First-principles data

When B8 AlP (at 4 GPa) is calculated with HSE06 hybrid DFT, the average volume per atom is 15 Å^3/atom. When CsScO2 in P4/nmm is calculated with PET-OMAD-S (machine-learned potential), the average volume per atom is 19 Å^3/atom. When Pb2Zn3S2Te3 in R3m is calculated with PET-OMat-S (machine-learned potential), the average volume per atom is 32 Å^3/atom. When ordered BaZn2AlSi0.5Ge0.5 in Amm2 is calculated with r2SCAN+SOC, the average volume per atom is 22 Å^3/atom.